Calculated properties

compound  space group  case  method  remark  result
amorphous HfO2 with a surface OH density of 6.7 nm⁻²  -  Cl atom (bonded to W; accepting an H bond from O; one of 5 alike) of intact adsorbed WCl6, surface coverage 0.84 nm⁻²  PBEsol ΔSCF on r2SCAN+rVV10 geometries  not checked against measurements; one small patch, and a learned potential made the glass; at best metastable, as a reacted form is lower; a bond of the surface opens  core-level Cl 2p3/2 binding-energy shift (relative to Cl bonded to W in gaseous WCl6) -2.99 eV
gas-phase ionizing electron–TaCl4(NiPr2) collision yielding TaCl4 + NiPr2⁺ + 2e (fragment ion rearranged)  -  -  B2GP-PLYP-D3(BJ)//ωB97X-D3(BJ)  not checked against measurements  thermochemical threshold energy at 0 K 8.16 eV
rutile titania  P42/mnm  Co substitutional on Ti (Co_Ti), charge +2, spin 3/2, about Cs symmetry, nucleus: O with 3 Ti at 1.87 to 2.14 Å, 2.72 Å from the atom with the most spin  HSE06  a lower, rearranged state exists  principal ¹⁷O hyperfine value (smallest in size) -0.40 MHz; principal ¹⁷O hyperfine value (middle in size) -4.41 MHz; principal ¹⁷O hyperfine value (largest in size) -6.12 MHz; core-polarization part of the isotropic ¹⁷O hyperfine coupling 2.51 MHz
amorphous SiO2 on an amorphous InGaZnO4 substrate (structural model 2)  -  Ga atom (bonded to 5 O at 1.85 to 2.13 Å; 2.7 Å from the defect's centre; 4.3 Å into the amorphous InGaZnO4 from the interface) at an O vacancy with added F (charge +1; 1.9 Å into the amorphous InGaZnO4 from the interface) in a stack  HSE06 ΔSCF  atoms' shifts narrowly missed their lab check; one small model of the interface  core-level Ga 2p binding-energy shift (relative to the mean line inside the amorphous InGaZnO4 without the defect) 0.78 eV
Er-doped tetragonal (P42/nmc) Hf0.5Zr0.5O2 with Er on 6.25% of cation sites and compensating vacancies on 1.56% of O sites  -  in-plane cell vectors of the polar phase's (111) plane scaled by -2% biaxial strain, own orientation of lowest energy, one special quasi-random Hf15Zr15Er2O63 cell  PBEsol  the same calculation in r2SCAN+rVV10 missed its lab check; the tetragonal cell is distorted, and is tetragonal only on average  energy relative to the polar Pca21 film -1.9 meV per formula unit
cobalt  P63/mmc  interstitial C (C_i) diffusion, FM state, at the energy maximum along the 3D migration path, C 4-fold coordinated to Co  RPBE  -  vibrational energy ħω of C in the fixed host (lower of two modes across the path) 66 meV; vibrational energy ħω of C in the fixed host (higher of two modes across the path) 98 meV
hafnium diboride  P6/mmm  vacancy-mediated migration of Y, replacing hafnium, with a hafnium-site vacancy as its partner  r2SCAN  -  Bader charge of Y (at the transition state) 1.57 e; magnetic moment of Y (at the transition state) 0 μB; relaxation volume (at the transition state) 9.2 Å³; shortest Y-B distance (at the transition state) 2.53 Å; shortest Y-Hf distance (at the transition state) 3.10 Å
monoclinic HfO2(001) between TiN(111) electrodes  -  O atom (bonded to 2 Hf at 2.15 to 2.17 Å and 3 Ti at 2.15 to 2.42 Å; 3.1 Å from the defect's centre; 1.4 Å outside the electrode's outer plane) at interstitial N (1.4 Å outside the electrode's outer plane) in a stack  LAK ΔSCF on r2SCAN geometries  atoms' shifts narrowly missed their lab check; one small model of the interface; the shift's zero is unsure by a few tenths of an eV  core-level O 1s binding-energy shift (relative to the mean line 3 to 5.5 Å from the metal in the monoclinic HfO2(001) without the defect) 0.31 eV
hydrolytic cleavage of the indium–arsenic bond of the InAs model compound InCl2(H2O)-AsH2 by H3O⁺ in aqueous acid  -  3 additional explicit water molecules, 1 M etchant, hydrolysis  PBE0-D3(BJ)/SMD//B3LYP-D4  this method missed its lab check; includes the metal's uptake of water; the metal may hold too few waters  Gibbs energy of the first transition state relative to the separated reactants (2 H transfers, 25 °C) 64.8 kJ/mol
antipolar orthorhombic (Pbca) HfO2 with Sc on 6.25% of the cation sites and compensating vacancies on 1.56% of the O sites  -  clamped to the polar phase's (111) plane at +2% biaxial strain, in its own lowest orientation, one quasi-random Hf30Sc2O63 cell  HSE06 on r2SCAN+rVV10 geometries  not checked against measurements  highest filled level relative to the polar Pca21 film's (aligned at the anions) -0.08 eV; lowest empty level relative to the polar Pca21 film's (aligned at the anions) -0.14 eV
amorphous SiO2 with a surface OH concentration of 4.1 per nm²  -  reaction O-H* + O-TiBr3* → (O)2TiBr2* + HBr (later ligand exchange; following O-H* + TiBr4 → O-TiBr3* + HBr; the grafted Ti is bonded to one O and one OH of the surface), 1.45 nm² surface cell  ωB97M-V//r2SCAN+rVV10 with a CCSD(T) cluster correction  not checked against measurements; one patch of a glass that a learned potential made  reaction energy (to the separated products) 0.49 eV; reaction energy (to the adsorbed products, before desorption) 0.18 eV; desorption energy of the gaseous product 0.31 eV
baddeleyite (zirconium oxide)  -  Sr–Ta defect pair (Sr_Zr–Ta_Zr), charge 0, spin 1/2, about C1 symmetry, nucleus: Zr with 7 O at 2.04 to 2.31 Å, 3.91 Å from the atom with the most spin  r2SCAN on HSE06 geometries  this charge is never the stable one; the isotropic part is numerically unsure by about 3 MHz; the isotropic part lacks core polarization; in a test radical the isotropic part was over 25% off the all-electron value  isotropic ⁹¹Zr hyperfine coupling a -5.99 MHz